Computed values

PBEsol ΔSCF on r²SCAN+rVV10 geometries run on bare Cu(111) slab, Cl atom (bonded to Zn, and to Cu of the surface; one of 2 alike) of intact adsorbed ZnCl2, θ = 1.14 nm⁻² (remark: not checked against measurements; at best metastable, as a reacted form is lower) finished: Cl 2p3/2 binding energy plus the adsorbate-free surface's work function minus the 2p3/2 binding energy of Cl bonded to Zn in gaseous ZnCl₂ = -3.21 eV
DFT (r2SCAN) run on alpha-quartz SiO2 (P3221), C on Si's site, net spin 1 μB at charge -1 and 0 μB at charge -2 (remark: it has rearranged away from the named sites; one charge is never the lowest (negative U); the same atoms are lower as another defect; a lower electronic state was found; such values missed their lab check) finished: lattice relaxation energy in charge state -1, starting from the relaxed structure of charge state -2 = 2.05 eV, HR factor, q = -1, starting at the q = -2 geometry = 62, effective vibrational quantum ħΩ at charge -1 along the generalized coordinate Q between charge states -1 and -2 = 29 meV, lattice relaxation energy in charge state -2, starting from the relaxed structure of charge state -1 = 1.73 eV, HR factor, q = -2, starting at the q = -1 geometry = 44, effective vibrational quantum ħΩ at charge -2 along the generalized coordinate Q between charge states -1 and -2 = 34 meV
optB88-vdW//r²SCAN+rVV10 run on OH-covered Cu₂O(100) (5.6 bridging OH per nm²), a model for native Cu oxide, reaction Hf(MeCp)2Me(OMe) → Hf(MeCp)2(OMe)* + Me* (Hf(MeCp)2Me(OMe) = methoxo(methyl)bis(methylcyclopentadienyl)hafnium), 1.43 nm² surface unit cell (remark: not checked against measurements) finished: final-state energy with products adsorbed, relative to reactants at infinite separation = -1.50 eV
HSE06 (relaxed in HSE06) run on interstitial O₂ in amorphous InGaZnO_x (In:Ga:Zn = 2:1:2) (remark: a learned potential made the glass; not checked against measurements, and a related check on crystals missed) finished: standard deviation over sites beside voids of the effective correlation energy U = 0.16 eV
RPBE run on a perfect crystal of bcc Mo, pulled normal to (321) at 0 K with the lateral lattice held and no shear, in its smallest cell, which allows no slip, tension positive finished: stress along the loading direction at 33.75% strain = 39.8 GPa, stress along the loading direction at 34.5% strain = 39.7 GPa, stress along the loading direction at 36% strain = 39.6 GPa, stress along the loading direction at 39% strain = 39.1 GPa, stress along the loading direction at 42% strain = 38.4 GPa
DFT (r2SCAN) run on monoclinic β-Ga₂O₃ (C2/m) with 4.17% of the Ga atoms replaced by Ti (1.6×10²¹ cm⁻³), neutral impurity under periodic boundary conditions, site surrounded by 6 O, site-symmetry group m (Cs), cell held at the undoped r2SCAN lattice, without spin-orbit coupling (remark: not checked against measurements; dopant states pin the Fermi level, so the carrier count is an estimate) finished: mean energy of the lowest majority-spin Ti d level in the conduction band (above the valence band edge) = 3.33 eV, bottom of the lowest majority-spin Ti d level in the conduction band (above the valence band edge) = 3.28 eV, top of the lowest majority-spin Ti d level in the conduction band (above the valence band edge) = 3.36 eV, occupancy of the lowest majority-spin Ti d level in the conduction band = 90 %, share on Ti of the lowest majority-spin Ti d level in the conduction band = 87 %
optB88-vdW//rev-vdW-DF2 run on AlCl4 adsorbed on Al-terminated RuAl(100) (remark: the same calculation in rev-vdW-DF2 missed its lab check) finished: formation energy relative to Al(s), HCl(g) and H₂(g) = -7.90 eV
rev-vdW-DF2//r²SCAN+rVV10 run on amorphous Si₃N₄ with 4.3 NH₂ and 4.3 NH per 100 Å² of surface, reaction [C4H10N]H* + HfCp(NMe2)3 → [C4H10N]Hf(C5H5)(NMe2)2* + HNMe2 (HfCp(NMe2)3 = (cyclopentadienyl)tris(dimethylamido)hafnium) at a full inhibitor layer of butylamine (bound by BuNH2 → C4H11N*; 1.7 per nm²), less one molecule per cell,, 1.16 nm² surface unit cell (remark: not checked against measurements; its edge-sharing tetrahedra may be unusually reactive; one patch of a glass that a learned potential made; the slab has a lower form) finished: ΔETS (vs. separated reactants) = -0.34 eV, activation barrier relative to the adsorbed state = 0.72 eV, final-state energy with products adsorbed, relative to reactants at infinite separation = -0.57 eV, net reaction energy with reactants and products at infinite separation = -0.62 eV
r²SCAN-D4//ωB97X-D3(BJ) run on the gas-phase dissociative electron attachment e⁻ + Ru(tBu-dad) → Ru⁻ + tBu-dad, tBu-dad: 1,4-di-tert-butyl-1,4-diazabutadiene (remark: not checked against measurements; a ground state's spin is unsure; an atom's spin-orbit lowering may be too small) finished: thermochemical threshold Eth(0 K) = 1.92 eV
r²SCAN-D4/SMD//B3LYP-D4 run on aqueous cleavage of the Si-H bond of Si(OH)-H on an edge of a ten-atom cage cut from silicon and capped with H, as on a (100) face (a cluster model of silicon) by OH⁻, plus 3 explicit H2O, etchant conc. 1 M, proceeding associatively (remark: this method missed its lab check) finished: reactant-complex free energy at 25 °C, referenced to the free reactants = -26.3 kJ mol⁻¹, ΔG‡(TS1) vs. separated reactants (Si–O formation, 25 °C) = 43.1 kJ mol⁻¹, Gibbs free energy of the intermediate (adduct) relative to the separated reactants at 25 °C = 3.2 kJ mol⁻¹, G(TS2) − G(separated reactants) for Si–H cleavage with 2 H transfers at 25 °C = 34.0 kJ mol⁻¹, relative free energy of the product complex (PC) at 25 °C, with the sum of the isolated reactants set to zero = -93.6 kJ mol⁻¹
r²SCAN+rVV10 run on adsorbed N₂H₄ on a bare monoclinic HfO₂ (1̄11) surface, adsorbed as the whole molecule, 0.76 per square nanometre finished: surface distortion energy = 0.51 eV, adsorbate contribution to the deformation energy = 0.13 eV, interaction energy between the deformed adsorbate and the deformed surface = -2.73 eV, adsorption energy contribution from nonlocal vdW correlation = -0.30 eV, ΔZPE of adsorption = 0.12 eV, top harmonic vibrational wavenumber of the adsorbate = 3494 cm-1
PBEsol on r²SCAN geometries run on an extra Ru atom in amorphous TaB2, relaxed from the largest voids, mean over sites (remark: the same calculation in r2SCAN missed its lab check; a learned potential made the glass; single hops understate the barrier to diffusion) finished: single-hop diffusion barrier, easiest hop = 1.95 eV, insertion energy at the transition state of the easiest hop, with respect to bulk Ru = 1.92 eV
r²SCAN + Boltzmann transport with a constant relaxation time run on YAl₂Ge₂ (P3̄m1), at the r2SCAN equilibrium geometry (remark: this method missed its lab check on Hall coefficients for a constant mean free path; so anisotropic that a polycrystal's value can lie far from the mean) finished: ordinary RH at 295 K (H ∥ a, low-field limit, negative if electron-like) = -3.85 ×10⁻¹⁰ m³/C, normal Hall coefficient at 295 K in a weak magnetic field parallel to c (negative for n-type conduction) = -1.53 ×10⁻¹⁰ m³/C, ordinary Hall coefficient R0 in the weak-field limit at 295 K, averaged over directions (negative for electron-like carriers) = -3.08 ×10⁻¹⁰ m³/C
rev-vdW-DF2 run on HCO* -> CO* + H* on δ-Ni₂Si(100) with Ni termination, in the b < a < c setting (remark: not checked against measurements) finished: ΔE_rxn (species adsorbed separately) = -0.77 eV
RPBE run on Σ35 (513)[11-2] symmetric tilt grain boundary in rock-salt ZrN (remark: not checked against measurements) finished: work of separation of the interface = 2.08 J/m2
transition-state theory with Eckart tunneling on ωB97M-V//ωB97X-D3(BJ) run on BCl₃ + SiF₂ → BCl₂SiClF₂ (insertion, gas phase) (remark: this method missed its lab check on rates; may be far slower at low pressure) finished: log10 of the fraction of collisions leading to reaction at 100 °C (high-pressure limit) = -7.2, log10 of the fraction of collisions leading to reaction at 200 °C (high-pressure limit) = -6.7, log10 of the fraction of collisions leading to reaction at 300 °C (high-pressure limit) = -6.3, log10 of the fraction of collisions leading to reaction at 400 °C (high-pressure limit) = -6.0
optB88-vdW//r²SCAN+rVV10 run on Ru(0001) (clean surface), HfCl4 adsorbed on a full inhibitor layer of acetylacetone (enol) (bound by Hacac → C5H7O2* + ½ H2; 2.5 per nm²), less one molecule per cell,, 1.57 nm² surface unit cell (remark: not checked against measurements) finished: molecular E_ads, negative for exothermic adsorption = -1.49 eV
DFT (r2SCAN) run on wurtzite AlN with 8.33% Zn and 8.33% Ti on the cation sublattice, zero pressure, one Al₄₀Zn₄Ti₄N₄₈ SQS finished: open-circuit LA velocity along c, vL^D = 10.02 km/s
r²SCAN + Landauer transport run on (112̄0) twinning boundary in the WC-type phase of TaN (remark: this method missed its lab check on pure metals' clean boundaries; sensitive to the cell, as the crystal has few channels) finished: specific resistance = 228 fΩ m², average reflection probability R = 88.8 %, Landauer conductance per unit area = 0.003892 ×10¹⁵ S/m²
RPBE//rev-vdW-DF2 run on the reaction SiCH3* → CH3* + Si* on Si-terminated tetragonal WSi2(112) (remark: not checked against measurements) finished: ΔE_rxn (species adsorbed separately) = -0.43 eV
DFT (r2SCAN) run on amorphous oxide with a metal composition of In:Ga:Zn = 4:1:1, O atom (bonded to 3 In; 1.64 Å from the defect) at interstitial H (charge +1; as a hydroxyl; nearest metals Zn at 2.4 Å, In at 2.5 Å, In at 2.6 Å, In at 2.7 Å and In at 2.7 Å) (remark: such values missed their lab check; a learned potential made the glass; the sign means little, as η is near 1) finished: ¹⁷O quadrupolar coupling constant C_Q = 1.31 MHz, EFG tensor asymmetry = 0.95
r²SCAN+rVV10 run on clean Si0.25Ge0.75(001)-2×1, strained to the lattice of Si (−3.0%), reaction SiH4(g) → SiH3* + H* (dissociative adsorption) at the two atoms of one dimer (bare Si and bare Si), 2.36 nm² cell (remark: not checked against measurements; one random arrangement of the alloy) finished: E_ads of the unreacted molecule (negative = bound) = -0.36 eV, reaction energy with the separated reactants as the zero of energy, to the product = -2.19 eV
harmonic transition-state theory on rev-vdW-DF2 run on decomposition CH₃CH(CH₃)CH₃* → CH₃CH(CH₂)CH₃* + H* over Al-terminated γ-TiAl(110) (remark: this method missed its lab check on barriers) finished: lg(k_fwd/s⁻¹) at 200 °C = -2.8, lg(k_fwd/s⁻¹) at 300 °C = -0.2, lg(k_fwd/s⁻¹) at 400 °C = 1.6, log10 of the reactive sticking probability at 300 °C = -12.7
r²SCAN+rVV10//rev-vdW-DF2 run on NH adsorbate on Ir(111) (remark: the same calculation in rev-vdW-DF2 missed its lab check) finished: formation energy relative to NH₃(g) and H₂(g) = -0.24 eV
hybrid DFT (HSE06) run on substitutional Al on the Mo site in the Mo(110)/amorphous Al₂O₃/Mo(110) stack with 6.2 extra O atoms per nm², 1.0 Å from the outermost electrode layer at interface 1, site with 6 Mo + 3 O nearest neighbours, areal density 8.9×10¹³ cm⁻² (remark: one site in one model; a hybrid's energy for a metal is a doubtful reference; not checked against measurements) finished: formation energy at the electrode's Fermi level (against fcc Al and bcc Mo) = -1.17 eV
HSE06 on r²SCAN geometries run on amorphous gallium-zinc oxide (1:5 Ga:Zn), Zn atom (neighbours O at 1.95, 2.00, 2.01 and 2.02 Å; nearest metal Ga at 2.84 Å; 4.79 Å from the defect) at an O vacancy (charge +1; the missing O was bonded to 1 Ga and 2 Zn; nearest metals Ga at 1.7 Å, Zn at 1.9 Å, Zn at 2.3 Å, Zn at 3.3 Å and Zn at 3.6 Å) (remark: not checked against measurements; a learned potential made the glass; the structure isn't a minimum in HSE06; the isotropic part lacks core polarization; this form is never the stable one in HSE06) finished: A_iso(⁶⁷Zn) = 9.5 MHz, ⁶⁷Zn hyperfine tensor eigenvalue closest to zero = 8.8 MHz, intermediate-magnitude principal value of the ⁶⁷Zn hyperfine tensor = 8.9 MHz, principal ⁶⁷Zn HFCC (largest in magnitude) = 10.9 MHz
DFT (r2SCAN) run on rutile TiO₂ (P4₂/mnm), titanium-site ruthenium finished: Bader charge of the Ru atom in charge state -2 = 1.47 e
PBEsol (partly with r²SCAN force constants) + T-matrix and Boltzmann transport run on sapphire (Al₂O₃), aluminum-site silicon, defect charge +1, concentration 1e20 cm⁻³, carrier-phonon scattering not included (remark: the same calculation in r2SCAN missed its lab check on dopants that give free carriers; the defect's scattering is probably a little low) finished: average inverse relaxation time for phonon-defect scattering at 2 THz (force-constant change ΔK only) = 0.018 ns⁻¹, average inverse relaxation time for phonon-defect scattering at 3 THz (force-constant change ΔK only) = 0.13 ns⁻¹, average inverse relaxation time for phonon-defect scattering at 4 THz (force-constant change ΔK only) = 0.58 ns⁻¹, average inverse relaxation time for phonon-defect scattering at 6 THz (force-constant change ΔK only) = 9.0 ns⁻¹, average inverse relaxation time for phonon-defect scattering at 8 THz (force-constant change ΔK only) = 31 ns⁻¹, average inverse relaxation time for phonon-defect scattering at 12 THz (force-constant change ΔK only) = 56 ns⁻¹
PBEsol (partly with r²SCAN force constants) + T-matrix and Boltzmann transport run on C (Fd3̄m), substitutional arsenic atom, q = +1, without phonon-carrier scattering (remark: the same calculation in r2SCAN missed its lab check on dopants that give free carriers; rough, as it's largely extrapolated to long waves; from a small supercell, whose images affect the defect strongly) finished: phononic thermal conductivity at room temperature with 1 × 10²¹ defects per cubic centimetre = 171 W/m-K
DFT (r2SCAN) run on GaN (P6₃mc), ordered alloy with Al substituting for 1 of 8 Ga atoms, hexagonal wurtzite, P3m1-symmetric Ga₇AlN₈ cell with no net charge, shear deformation in the (101̄0)[1̄21̄0] system, otherwise stress-free finished: bond distance r_Ga–N (bond with the largest elongation, shear strain 0%) = 1.955 angstrom, bond distance r_Ga–N (bond with the largest elongation, shear strain 1.4%) = 1.958 angstrom, bond distance r_Ga–N (bond with the largest elongation, shear strain 3.5%) = 1.963 angstrom, bond distance r_Ga–N (bond with the largest elongation, shear strain 7%) = 1.972 angstrom, bond distance r_Ga–N (bond with the largest elongation, shear strain 10.5%) = 1.981 angstrom, bond distance r_Ga–N (bond with the largest elongation, shear strain 14%) = 1.990 angstrom
DFT-LDA run on polar orthorhombic (Pca21) ZrO2 with Lu on 12.5% of the cation sites and compensating vacancies on 3.12% of the O sites, stress-free, one quasi-random Zr28Lu4O62 cell, single domain, axis 1 the long one and 3 along the polarization as counted from fluorite (remark: not checked against measurements; the polar phase is strongly distorted; uncertain, as one strain is very soft; functionals disagree widely; the atoms moved further after the cell was relaxed, which leaves some stress) finished: 33 component of the piezoelectric strain tensor d = 8.8 pm/V
DFT (r2SCAN) run on reduced-density amorphous InGaZnO₄ (ρ = 5.53 g cm⁻³), In atom (with a share of the trapped electrons; neighbours O at 2.09, 2.12, 2.14 and 2.23 Å; nearest metal In at 2.77 Å; 5.63 Å from the defect) at interstitial H (charge -1; as a hydroxyl; nearest metals Zn at 2.4 Å, Zn at 2.4 Å, Ga at 2.5 Å, In at 2.9 Å and Ga at 2.9 Å) (remark: such values missed their lab check, which had only other elements; a learned potential made the glass; metals trap two of the electrons, and in HSE06 such forms are almost never as stable as charge +1; includes a lasting rearrangement of the glass) finished: ¹¹⁵In quadrupolar coupling constant C_Q = 396 MHz, EFG tensor asymmetry = 0.29